Q: What does HSE give for PtTiSr2O6 (No. 127)?
A: The computed VBM–CBM gap is 1.96 eV.

Task: estimate the r²SCAN result for Ni2AgCuAl6 (P3m1).
Answer: computed VBM–CBM gap 0.00 eV

Task: estimate the GGA-PBEsol result for NbNaCs2OF5 (No. 107) (-1% axial strain in the [110] direction).
Answer: computed VBM–CBM gap 0.00 eV

Q: What does RS-DDH give for H2TaNbO6 (No. 146)?
A: The computed VBM–CBM gap is 3.87 eV.

Task: estimate the HISS result for C13H10N4O5 (No. 5) (-3% (010) biaxial strain).
Answer: computed VBM–CBM gap 3.27 eV

Task: estimate the HSE06+D3(BJ) result for Hf2Zr2Se7Te (Cm) (at 6 GPa).
Answer: computed VBM–CBM gap 0.00 eV

Q: What does r²SCAN give for Sn3Cu7Pd2 (No. 44)?
A: The computed VBM–CBM gap is 0.00 eV.

Q: What does HISS give for Ga2Fe3Si4 (No. 63)?
A: The computed VBM–CBM gap is 0.00 eV.

Q: What does HSE give for Al4Sc2InN7 (No. 160) (+1% (0001) biaxial strain)?
A: The computed VBM–CBM gap is 2.71 eV.

Task: estimate the WC result for Cu3Au-type Pt3V (+3% (001) biaxial strain).
Answer: computed VBM–CBM gap 0.00 eV

Q: What does LDA (VWN) give for CuCo2W (No. 139)?
A: The computed VBM–CBM gap is 0.00 eV.

Q: What does sX-LDA give for 1T-TiS2 (P-3m1) (+2% uniaxial strain along [0001], other dimensions held)?
A: The computed VBM–CBM gap is 0.42 eV.
When unstrained TiS2 (C6, P-3m1) is measured, the optical gap is 0.7 eV (298 K, Ti1+xS2, x near 0).

Q: What does BEEF-vdW give for Zn6MgSe5Te2 (No. 160) (+0.8% (0001) biaxial strain)?
A: The computed VBM–CBM gap is 0.40 eV.

Q: What does GAM give for SnHg5Se5Te (No. 25) (lattice fixed to that of Hg5ZnSe5Te)?
A: The computed VBM–CBM gap is 0.00 eV.

Task: estimate the HSE result for CO2 (Cmce) (at 1 GPa).
Answer: computed VBM–CBM gap 8.52 eV

Q: What does HSE give for Hg4Se3Te (No. 160) (+2% (0001) biaxial strain, out-of-plane dimension fixed)?
A: The computed VBM–CBM gap is 0.00 eV.

Task: estimate the LDA result for B4BiAsSb2 (No. 38).
Answer: computed VBM–CBM gap 0.49 eV

Q: What does HSE give for Zr6GeSi (No. 187)?
A: The computed VBM–CBM gap is 0.00 eV.

Task: estimate the PBEsol+DMFT result for MnNi2 (No. 164) (remark: not the ground state).
Answer: computed VBM–CBM gap 0.00 eV

Q: What does LDA give for Sr2NiO4 (I4/mmm) (no spin)?
A: The computed VBM–CBM gap is 0.00 eV.

Q: What does r²SCAN give for La2YO2 (I4/mmm)?
A: The computed VBM–CBM gap is 0.00 eV.

Task: estimate the GW (G0W0@HSE06) result for AgK5O2Te (No. 123).
Answer: computed VBM–CBM gap 3.14 eV

Q: What does HSE give for Mg5TiZr4 (No. 123)?
A: The computed VBM–CBM gap is 0.00 eV.

Task: estimate the HSE12 result for Sn4B2TeSe (P-6m2) (on the lattice of Sn4C2TeSe).
Answer: computed VBM–CBM gap 0.00 eV